- InGaZnO4 (amorphous, low density, 4.75 g/cm³), O atom (neighbours Ga at 1.88 Å (which has 4 O), Ga at 1.95 Å (4 O), Ga at 2.02 Å (4 O); 1.68 Å from the defect) at an O vacancy (charge +2; the missing O was bonded to 1 In and 2 Ga; nearest metals Ga at 1.9 Å, Ga at 2.0 Å, In at 2.4 Å, Ga at 3.3 Å and Ga at 3.5 Å), broadening of 1 eV, energy axis shifted so the ZnO peak matches experiment: r2SCAN with half a core hole (remark: not checked against measurements; a learned potential made the glass) peak cross-section of the O K-edge absorption (1st of 3 peaks) 1.49 Mb, peak cross-section of the O K-edge absorption (2nd of 3 peaks) 0.79 Mb, peak cross-section of the O K-edge absorption (3rd of 3 peaks) 0.68 Mb